Calculated properties

compound; symmetry; functional; remark; result
CdAlSbTe; Pmn21; DD-RSH-CAM with spin-orbit coupling; -; calculated lowest direct band-to-band transition energy minus band gap in DD-RSH-CAM 0.00 eV
GeSbTe₃; R3m, no. 160; optB86b-vdW; -; calculated band-gap energy 0.0 eV
tetragonal CaO₄W; -; DFT (r2SCAN); -; magnetic moment per atom 0.0 μB/atom
NiPdSi2; Pmc21; r2SCAN+rVV10, from the optical spectrum; -; conduction-electron plasma energy 5.15 eV
Ag2TeSe2; C2/m; Meep, on r2SCAN+rVV10; -; "extinction ratio of the wire-grid polariser at a wavelength of 365 nm 23.2 dB; transmission of the wire grid at 365 nm 65 %"
Cd₂HgTe₃; Cc, no. 9; r2SCAN+rVV10; -; "r2SCAN-BTE κ_l ∥ a at 300 K 0.90 W/(m·K); b-axis lattice thermal conductivity at 300 K from the Boltzmann transport equation with r2SCAN 0.80 W/(m·K); κ_L along c at 300 K (r2SCAN-BTE) 0.92 W/(m·K); phonon mean free path at 50% cumulative lattice thermal conductivity at 300 K (BTE, r2SCAN) 43.1 nm; r2SCAN-BTE orientationally averaged lattice thermal conductivity at 300 K in the isotopically pure limit 0.87 W/(m·K); four-phonon scattering rate of heat-carrying phonons normalized to their total rate at 300 K (Boltzmann equation, r2SCAN functional) 33.6 %"
BiSc₃Te₂; R3̄m, no. 166; DFT (r2SCAN); -; "E_p,mid/E_p,max of the three principal plasma energies 0.93; flat-surface solar absorptance 60 %; T_vis (daylight, 200 nm thick film) 0.00 %; −ε_1/ε_2 at 555 nm 0.00; 555 nm reflectivity 29 %; reflectance difference between polarizations at 555 nm 1 points"
AsBiCoO₅; P1̄, no. 2; r2SCAN+U; without LO-TO splitting; highest optical phonon frequency at Γ 832 cm-1